Calculated properties

crystal & space group & system & method & remark & result \\
\hline
polar orthorhombic (Pca21) Hf0.5Zr0.5O2 with Y on 6.25% of the cation sites and W on 3.12% of the cation sites & - & stress-free, one quasi-random Zr15Hf14Y2WO64 cell, single domain, axis 1 the long one and 3 along the polarization as counted from fluorite & r2SCAN+rVV10 & - & clamped-ion piezoelectric stress constant e33 0.63 C m⁻²; internal-strain term of e33 -2.21 C m⁻²; clamped-ion elastic stiffness constant c33 434 GPa \\
a single Pd adatom on one layer of pseudomorphic Pd on Cu(100) & - & - & r2SCAN+rVV10 & the adatom is partly embedded, or the surface buckles under it; the added element's arrangement is assumed & distance to the closest Pd atom at the energetically most favorable site 2.64 angstrom; adatom height at the lowest-energy site, relative to the outermost atom of the clean surface 1.78 angstrom; Bader charge at the most stable site 0.00 e; absolute value of the Hirshfeld-projected spin moment on the adatom, most stable site 0.00 Bohr magnetons \\
monoclinic HfO2 (-111) slab, initially bare and then modified by exchanging O for 2 Br (3.1 per nm²) & - & recoil ejection of HfBr2 from the surface, kick along the outward normal to the group HfBr2 as a whole with ligands that it shared with its neighbours, which has 4 Hf-O and 3 Br-Hf bonds to the surface and whose Hf lies 2.50 Å below the highest atom, 1.31 nm² cell at 0 K & RPBE on r2SCAN geometries & not checked against measurements & energy to remove a neutral HfBr2 fragment to infinity without any relaxation 15.91 eV \\
adsorbate-free Ag(111) surface & - & ordered monolayer of the phosphonic acid C6H6F9O3P (R-PO(OH)2 → RPO3H* + ½ H2, R = 1H,1H,2H,2H-perfluorohexyl), 2.78 molecules per nm², 1 per cell & optB88-vdW on rev-vdW-DF2 geometries & this kind of calculation missed its lab check; such changes were mostly too negative; noisy by about 0.05 eV & work function shift relative to the uncoated surface 1.07 eV \\
P replacing Si at the coincidence interface between Si-terminated CoSi2(111) and Si-terminated 3C-SiC(111) & - & substituting on the most open Si site, one solute atom per 1.10 nm², matched at 9:13 surface cells, rotated by 13.9°, SiC strained by 1.5% and 1.5% & r2SCAN & not checked against measurements; an idealized interface, with no sites tried inside the SiC & segregation energy from substitutional solution in the CoSi2 bulk (negative when the solute is bound) -0.69 eV \\
film of SiO2 on (110) Si0.75Ge0.25 fully strained to Si & - & Si atom (bonded to 3 Si at 2.35 to 2.37 Å; 0.0 Å from the defect's centre; 0.6 Å into the Si0.75Ge0.25 from the interface) at a Si dangling bond (backed by three Si, a centre of the Pb family) (charge -1; 0.6 Å into the Si0.75Ge0.25 from the interface) in a stack & HSE06 ΔSCF & atoms' shifts narrowly missed their lab check; one small model of the interface; the frozen core made Si's shifts 12% too large in test molecules & change in the same atom's Si 2p binding energy on introducing the defect -1.55 eV \\
bare W(110) slab & - & surface W atom (bonded to 10 W, and to O of the adsorbate; 0.1 Å above the adsorbate-free surface's top heavy atom) beside the adsorbed product of the step AlMe2(OiPr) → AlMe(OiPr)* + Me*, coverage 0.88 per nm² & r2SCAN ΔSCF on r2SCAN+rVV10 geometries & its lab check passed, but had no case like this; the product may have lower forms & W 4f7/2 core-level binding energy relative to E_F (calibrated against one experimental peak) 31.45 eV; ΔBE(W 4f7/2) vs. the substrate peak 0.06 eV; W 4f7/2 initial-state shift vs. the substrate line 0.21 eV; final-state (screening) contribution to the W 4f7/2 binding energy shift from the substrate line -0.15 eV \\
CH3-terminated Si(111) (one CH3 per surface Si atom) & - & O atom (bonded to 2 Si of the surface; one of 2 alike) of reacted RuO4 (split into HORu (with H from the slab, on C) and 3 × O (on Si)), coverage 0.87 per nm² & PBEsol ΔSCF on r2SCAN+rVV10 geometries & not checked against measurements; other products may be lower & O 1s XPS chemical shift referenced to the O atom bonded to Ru in the free RuO4 molecule -4.41 eV \\
β-Si3N4(0001) with 6.0 NH2/nm² and 6.0 NH/nm² & - & band of the antisymmetric Si-N stretch of NH2 bonded to two Si (one mode per cell) at the reacting site before the step N-MoCl4* + NH3 → N-MoCl3(NH2)* + HCl (earlier: MoCl5 binds at N-H and loses Cl as HCl; one surface proton had also moved), 1.5 nm² cell & rev-vdW-DF2 & such values missed their lab check in r2SCAN+rVV10; less sure, as it couples to atoms that were held & vibrational frequency in the harmonic approximation 699 cm-1 \\
amorphous InZnO_x (In/Zn = 1/2) & - & Zn atom (bonded to 4 O at 1.90 to 2.05 Å), defect-free, quenched sample 6 & LAK on r2SCAN geometries & such values missed their lab check; a learned potential made the glass & ⁶⁷Zn quadrupolar coupling constant C_Q -20.4 MHz \\
amorphous InGaO_x (In/Ga = 2/1) & - & In atom (bonded to 5 O; 3.17 Å from the defect) at an O vacancy (charge 0; the missing O was bonded to 2 In and 1 Ga; nearest metals Ga at 1.5 Å, In at 1.9 Å, In at 2.4 Å, In at 3.2 Å and Ga at 3.3 Å) & LAK on r2SCAN geometries & such values missed their lab check, which had only other elements; a learned potential made the glass & ¹¹⁵In quadrupolar coupling constant C_Q 182 MHz \\
AlI3 adsorbed on Al/Cu-terminated θ-CuAl2(101) & - & - & detailed balance with unit sticking on rev-vdW-DF2 & this method missed its lab check on binding energies & log10 of the rate constant for desorption in s⁻¹ at 200 °C -3.1; log10 of the rate constant for desorption in s⁻¹ at 300 °C 0.4; log10 of the rate constant for desorption in s⁻¹ at 400 °C 2.7 \\
HfZrO4 & Pc & F on O's site next to Y on Zr's site, polar orthorhombic phase, Hf and Zr in alternate (001) planes, charge +1, spin 1/2, on the O site with 1 Hf and 2 Zr at a mean 2.11 Å, about C1 symmetry & DD-PBE0 on HSE06 geometries & a lower, rearranged state exists & total spin population on the F atoms 0.00 electrons; total spin population on the Hf atoms -0.03 electrons; total spin population on the O atoms 1.04 electrons; total spin population on the Y atoms 0.00 electrons; total spin population on the Zr atoms -0.01 electrons \\
hydroxylated α-cristobalite SiO2(101) (single silanols, 4.9 OH/nm²) & - & band of the C-C stretch of CH2 bonded to two C (mixed with the skeletal bend at CH2 bonded to two C; C-C stretch of CH2 bonded to C and N; one mode per cell) at the reacting site after the step O-H* + SiMe3(NC4H8) → O-SiMe2(NC4H8)* + CH4, 1.6 nm² cell & rev-vdW-DF2 & not checked against measurements; the product may have lower forms & infrared band strength per cell for out-of-plane polarisation 13 km/mol \\
bare (10-10) surface of GaN & - & ordered monolayer of the thiol C6H5F9S (R-SH → RS* + H*, R = 1H,1H,2H,2H-perfluorohexyl, H* on a surface anion), 2.43 molecules per nm², 2 per cell & BEEF-vdW on rev-vdW-DF2 geometries & not checked against measurements & grafting energy per molecule from the vapour onto the ungrafted surface (favourable when negative) -2.92 eV \\
ordered GeSe0.75S0.25 & P-1 & rhenium on the germanium site, an ordered alloy, on the 2i site with 1 S + 2 Se neighbours at a mean 2.53 Å & r2SCAN+rVV10 with HSE06 band edges & - & zero-phonon line (ZPL) for electron capture at q = 0 0.93 eV; d_FC (electron capture, initial charge state 0) 0.20 eV; mean phonon energy of the q → q − 1 electron-capture transition with q = 0 20 meV; lower bound on the Huang–Rhys factor S for electron capture in charge state 0 10.2; classical energy barrier to non-radiative electron capture by the defect in charge state 0 0.63 eV; emission bandwidth at 300 K for electron capture by a center of charge 0 0.25 eV \\